With DFT (r2SCAN), we obtain for dissolved Cu in OsAl (Pm-3m) (rich limits set by the pure elements or spontaneous vacancies, ignoring other compounds) (remark: this method missed its lab check; this route is in doubt) an equilibrium activation energy for diffusion by the Os vacancy mechanism, relative to its most stable site (Os-rich limit) of 4.28 eV, an equilibrium activation energy Q for diffusion via Al vacancies in the Os-rich limit, measured from its lowest-energy site of 6.65 eV, an equilibrium activation energy Q for diffusion via Os vacancies in the Al-rich limit, measured from its lowest-energy site of 3.39 eV and an equilibrium activation energy for diffusion by the Al vacancy mechanism, relative to its most stable site (Al-rich limit) of 9.30 eV.